First-principles data

compound & symmetry & case & theory & remark & result \\
\hline
Au4Pd & C2/m, No. 12 & (201) surface, terminated by Au4Pd over Au4Pd & r2SCAN & - & outer atoms move out from slab middle (Au) 0.03 Å; outer atoms move out from slab middle (Pd) -0.08 Å \\
C2PSe3Y6 & C2/m, No. 12 & (001) surface, terminated by half a plane of P over Y & r2SCAN & - & work function 4.1 eV \\
shandite-type Co3InS2Sn & - & (0001) surface, terminated by In over S, from the bulk band edges & HSE06 & - & ionization energy 5.1 eV \\
Sc2InSe & P63/mmc & (10-10) surface, ending in In (out of Sc2In) over 2 Sc (out of Sc2In) and 2 Se & r2SCAN & - & outer atoms move out from slab middle (In) -1.07 Å \\
C & Immm, No. 71 & - & r²SCAN+rVV10 & - & exfoliation energy 15.1 meV/Å²; exfoliation energy 21 meV/atom; layer ionisation energy 5.46 eV; layer electron affinity 4.39 eV \\
ordered Hf0.5Zr0.5O2 & Pc, No. 7 & Mg at the Hf position (MgHf), an ordered alloy & r2SCAN & the host may rearrange around Mg_Hf(0) & transition level above valence band (0/-1) 0.01 eV \\
B3Si & Imma, No. 74 & (010) surface, terminated by half a plane of Si over Si, from the bulk band edges & HSE06 & - & ionization energy 6.1 eV \\
Co2Mn0.75Ta0.25Al & Fm-3m & random alloy & r2SCAN & - & mixing energy -12.2 meV/atom; interaction parameter -0.260 eV per shared site; net spin moment 0.88 μB/atom; density 8.14 g/cm³; volume above Vegard's law 0.5 % \\
Bi0.25Eu0.75VO4 & I41/amd, No. 141 & chemically disordered alloy & r2SCAN & - & mean nearest neighbour distances (Bi–O) 2.44 Å; mean nearest neighbour distances (Eu–O) 2.42 Å \\
o'-O5P2 & Pnma, No. 62 & F at the O position (FO), site 4c at 0.14 0.25 0.66, in the growth that favours it most & r²SCAN+rVV10 with HSE06 band edges & - & formation energy with Fermi level in mid gap 0.83 eV \\
AlO3Sc perovskite & - & N at the O position (NO), site 8d at 0.19 0.56 0.69, in the growth that favours it most & r²SCAN with HSE06 band edges & further charges may be stable & formation energy with Fermi level in mid gap 1.49 eV \\
Nb8PtS20 & C2/m, No. 12 & (101) surface, terminated by S over 3 S & r²SCAN+rVV10 & - & tensile surface stress averaged over directions 0.2 N/m \\
BiO19Ta7 & P-6c2, No. 188 & Ni at the Ta position (NiTa), site 2c at 1/3 2/3 0 & r²SCAN with HSE06 band edges & further charges may be stable & zero phonon line (electron capture at charge -2) 2.91 eV; relaxation energy (electron capture at charge -2) 0.93 eV; mean phonon energy (electron capture at charge -2) 74 meV; lower bound on the Huang Rhys factor (electron capture at charge -2) 12.7; classical barrier to nonradiative capture (electron capture at charge -2) 1.04 eV; emission peak if radiative (electron capture at charge -2) 1.97 eV \\
B4Co4Y & P42/nmc, No. 137 & (100) surface, terminated by B over half a plane of Co and YCo2B2 & r2SCAN & - & moment within spheres of topmost atoms (Co) 1.22 μB \\
MnBr2 & P-3m1 & - & r²SCAN+U+rVV10 & - & exfoliation energy 12.7 meV/Å²; exfoliation energy 55 meV/atom; layer ionisation energy 6.85 eV; layer electron affinity 3.33 eV \\
Sr2ZnGe2O7 & P-421m & (101) surface, ending in O (out of GeO) over Sr, O, O, Ge (out of GeO) and O, from the bulk band edges & r2SCAN & - & ionization energy 6.2 eV \\